[DFT-r2SCAN] Al4AsSe3 (space group I4/mmm, #139): softest optical mode frequency at q = 0 (negative if unstable) = 82.18 cm⁻¹
[HISS] Rb2AgRhH6 (space group P-3m1, #164): theoretical minimum direct band gap = 3.768 eV